rhombohedral LiScS₂ (R3̄m); r2SCAN; mass density: 2.68 g/cm3; decomposition energy (negative if stable): -87 meV/atom